With DFT (r2SCAN), we obtain for Rh$_{4}$LiSn$_{7}$ in P1, no. 1 (middle pair) a shortest distance between the two Li atoms of 3.610 Å.